We ran harmonic transition-state theory on rev-vdW-DF2 on the reaction Co(acac)3* → Co(CH3C(O)CHC(CH2)O)(acac)2* + H* on Si-terminated CoSi2(111) precovered with 4.0 CH3 per nm² (1.49 nm² cell, acac: acetylacetonate) (remark: this method missed its lab check on clean surfaces' barriers; may be too fast, as any rise to the separated fragments isn't counted) and found that its log10 of the forward rate constant in s⁻¹ (200 °C) is 0.4, its log10 of the forward rate constant in s⁻¹ (300 °C) is 2.5, its log10 of the forward rate constant in s⁻¹ (400 °C) is 4.0 and its log10 of the reaction probability per collision from the gas (300 °C, if the layer doesn't block it) is -10.6.

We ran harmonic transition-state theory on RPBE//rev-vdW-DF2 on the reaction Al(CH3)3I* → Al(CH3)2I* + CH3* on Al/Cu-terminated η2-CuAl(001) (axes b < c < a) and found that its log10 of the forward rate constant in s⁻¹ (200 °C) is 10.3, its log10 of the forward rate constant in s⁻¹ (300 °C) is 10.8, its log10 of the forward rate constant in s⁻¹ (400 °C) is 11.2 and its log10 of the backward rate constant in s⁻¹ (300 °C, per site at unit coverages) is 5.5.

When the reaction Al(CH3)3* → Al(CH3)2* + CH3* on Al-terminated RuAl(100) precovered with 2.5 Me-amd per nm² (1.61 nm² cell, Me-amd: N,N'-dimethylacetamidinate) is calculated with harmonic transition-state theory on rev-vdW-DF2 (remark: this method missed its lab check on clean surfaces' barriers; the layer rearranges into a higher form than its reference, and a lower one may exist), the log10 of the forward rate constant in s⁻¹ (200 °C) is 3.3, the log10 of the forward rate constant in s⁻¹ (300 °C) is 5.0, the log10 of the forward rate constant in s⁻¹ (400 °C) is 6.2 and the log10 of the backward rate constant in s⁻¹ (300 °C, per site at unit coverages) is 5.6.

We ran harmonic transition-state theory on optB88-vdW//rev-vdW-DF2 on the elementary step CH2CHCH(CH2)O* + * → CH2CCH(CH2)O* + H* on Ir(100) (remark: the same calculation in rev-vdW-DF2 missed its lab check on barriers) and found that its log10 of the forward rate constant in s⁻¹ (200 °C) is 8.4, its log10 of the forward rate constant in s⁻¹ (300 °C) is 9.2, its log10 of the forward rate constant in s⁻¹ (400 °C) is 9.9 and its log10 of the backward rate constant in s⁻¹ (300 °C, per site at unit coverages) is 7.6.

When (CH3)2NNH2(ads) → CH3N(CH2)NH2(ads) + H(ads) on Ru(0001) at a C2H5 precoverage of 4.9 nm⁻² (surface cell area 1.02 nm²) is calculated with harmonic transition-state theory on optB88-vdW//rev-vdW-DF2 (remark: the same calculation in rev-vdW-DF2 missed its lab check on clean surfaces' barriers; the layer has a lower arrangement that the search missed; the search may have missed a lower arrangement of the layer; may be too fast, as any rise to the separated fragments isn't counted), the log10 of the forward rate constant in s⁻¹ (200 °C) is 4.4, the log10 of the forward rate constant in s⁻¹ (300 °C) is 5.7 and the log10 of the forward rate constant in s⁻¹ (400 °C) is 6.7.

We ran harmonic transition-state theory on r2SCAN+rVV10//rev-vdW-DF2 on SiBrI* dissociation to SiBr* and I* on Mo/Si-terminated t-MoSi2(110) (remark: the same calculation in rev-vdW-DF2 missed its lab check on barriers; no saddle, as the path falls straight to the products) and found that its log10 of the forward rate constant in s⁻¹ (200 °C) is 11.9, its log10 of the forward rate constant in s⁻¹ (300 °C) is 12.0, its log10 of the forward rate constant in s⁻¹ (400 °C) is 12.1 and its log10 of the backward rate constant in s⁻¹ (300 °C, per site at unit coverages) is 10.4.

When the surface step ZrCl4* + H* → ZrCl3* + HCl* on the Al-terminated (110) surface of D0_23 ZrAl3 is calculated with harmonic transition-state theory on optB88-vdW//rev-vdW-DF2 (remark: the same calculation in rev-vdW-DF2 missed its lab check on barriers), the log10 of the forward rate constant in s⁻¹ (200 °C, per site at unit coverages) is -12.1, the log10 of the forward rate constant in s⁻¹ (300 °C, per site at unit coverages) is -7.4, the log10 of the forward rate constant in s⁻¹ (400 °C, per site at unit coverages) is -4.2 and the log10 of the backward rate constant in s⁻¹ (300 °C, per site at unit coverages) is 11.1.

We ran harmonic transition-state theory on r2SCAN+rVV10//rev-vdW-DF2 on I atom transfer from adsorbed SiF2I2 to the Si-terminated Mo5Si3(110) surface, leaving SiF2I* (remark: the same calculation in rev-vdW-DF2 missed its lab check on barriers) and found that its log10 of the forward rate constant in s⁻¹ (200 °C) is 10.2, its log10 of the forward rate constant in s⁻¹ (300 °C) is 10.6, its log10 of the forward rate constant in s⁻¹ (400 °C) is 10.9, its log10 of the backward rate constant in s⁻¹ (300 °C, per site at unit coverages) is -5.9 and its log10 of the reaction probability per collision from the gas (300 °C) is -1.6.

When *BN(C(CH3)(NCH3))(CH3) dissociation to *Me-amd + *B on Co(0001) (Me-amd: N,N'-dimethylacetamidinate) is calculated with harmonic transition-state theory on r2SCAN+rVV10//rev-vdW-DF2 (remark: the same calculation in rev-vdW-DF2 missed its lab check on barriers), the log10 of the forward rate constant in s⁻¹ (200 °C) is -6.2, the log10 of the forward rate constant in s⁻¹ (300 °C) is -3.0, the log10 of the forward rate constant in s⁻¹ (400 °C) is -0.7 and the log10 of the backward rate constant in s⁻¹ (300 °C, per site at unit coverages) is 8.9.

When the reaction Al(C2H5)* → Al* + C2H5* on Al/Cu-terminated θ-CuAl2(101) is calculated with harmonic transition-state theory on optB88-vdW//rev-vdW-DF2 (remark: the same calculation in rev-vdW-DF2 missed its lab check on barriers), the log10 of the forward rate constant in s⁻¹ (200 °C) is 4.1, the log10 of the forward rate constant in s⁻¹ (300 °C) is 5.5, the log10 of the forward rate constant in s⁻¹ (400 °C) is 6.5 and the log10 of the backward rate constant in s⁻¹ (300 °C, per site at unit coverages) is 6.4.

We ran harmonic transition-state theory on rev-vdW-DF2 on CH3F(a) → CH3(a) + F(a) on HfN(100)-Hf/N (remark: this method missed its lab check on barriers; a structure isn't fully relaxed) and found that its log10 of the forward rate constant in s⁻¹ (200 °C) is 10.5, its log10 of the forward rate constant in s⁻¹ (300 °C) is 11.0, its log10 of the forward rate constant in s⁻¹ (400 °C) is 11.3, its log10 of the backward rate constant in s⁻¹ (300 °C, per site at unit coverages) is -17.2 and its log10 of the reaction probability per collision from the gas (300 °C) is -0.4.

We ran harmonic transition-state theory on optB88-vdW//rev-vdW-DF2 on the reaction Ta(CH3)3(NH3)Cl2* → Ta(CH3)3Cl2* + NH3* on N-terminated ε-TaN(10-11) (remark: the same calculation in rev-vdW-DF2 missed its lab check on barriers) and found that its log10 of the forward rate constant in s⁻¹ (200 °C) is 9.7, its log10 of the forward rate constant in s⁻¹ (300 °C) is 10.7, its log10 of the forward rate constant in s⁻¹ (400 °C) is 11.3 and its log10 of the backward rate constant in s⁻¹ (300 °C, per site at unit coverages) is -0.2.

When SiCl4* dissociation into SiCl3* and Cl* on Si-terminated TaSi2(10-12) with 15.7 preadsorbed F atoms per nm² (surface cell area 1.53 nm²) is calculated with harmonic transition-state theory on rev-vdW-DF2 (remark: this method missed its lab check on clean surfaces' barriers; the surface itself rearranges; the layer rearranges into a lower form than its reference; the layer has a lower arrangement that the search missed; the barrier may be far too high, as the path may not begin at the reactant's lowest pose; counts from the reactant's rearranged layer; the top may be too high, as its layer is in a higher form than the reactant's; the search may have missed a lower arrangement of the layer; may include a further rebuilding of the surface; may be too fast, as any rise to the separated fragments isn't counted), the log10 of the forward rate constant in s⁻¹ (200 °C) is -10.1, the log10 of the forward rate constant in s⁻¹ (300 °C) is -6.3 and the log10 of the forward rate constant in s⁻¹ (400 °C) is -3.6.

When the reaction CH3CH2OH* → CH3CH2O* + H* on Mo(110) precovered with 2.3 (EtCp) per nm² (1.75 nm² cell) is calculated with harmonic transition-state theory on optB88-vdW//rev-vdW-DF2 (remark: the same calculation in rev-vdW-DF2 missed its lab check on clean surfaces' barriers), the log10 of the forward rate constant in s⁻¹ (200 °C) is 11.9, the log10 of the forward rate constant in s⁻¹ (300 °C) is 11.8, the log10 of the forward rate constant in s⁻¹ (400 °C) is 11.8 and the log10 of the backward rate constant in s⁻¹ (300 °C, per site at unit coverages) is -3.5.

We ran harmonic transition-state theory on optB88-vdW//rev-vdW-DF2 on the reaction Al(N(CH3)2)(dmap)* → Al(dmap)* + N(CH3)2* on Al-terminated NiAl(100) (dmap: 1-dimethylamino-2-propoxide) (remark: the same calculation in rev-vdW-DF2 missed its lab check on barriers) and found that its log10 of the forward rate constant in s⁻¹ (200 °C) is 6.4, its log10 of the forward rate constant in s⁻¹ (300 °C) is 7.7, its log10 of the forward rate constant in s⁻¹ (400 °C) is 8.6 and its log10 of the backward rate constant in s⁻¹ (300 °C, per site at unit coverages) is 6.1.

When the reaction Al(CH3CH(CH2)CH3)3Cl* + Co(tmeda)Cl* → Co(CH3CH(CH2)CH3)(tmeda)Cl* + Al(CH3CH(CH2)CH3)2Cl* on Al/Co-terminated CoAl(110) (tmeda: tetramethylethylenediamine) is calculated with harmonic transition-state theory on optB88-vdW//rev-vdW-DF2 (remark: the same calculation in rev-vdW-DF2 missed its lab check on barriers; only an estimate, as no saddle converged), the log10 of the forward rate constant in s⁻¹ (200 °C, per site at unit coverages) is -9.3, the log10 of the forward rate constant in s⁻¹ (300 °C, per site at unit coverages) is -5.5 and the log10 of the forward rate constant in s⁻¹ (400 °C, per site at unit coverages) is -2.9.